We ran HSE06 on HfRuIrAl (F-43m) (-1% uniaxial strain along [111]) and found that its computed energy gap is 0.5 eV.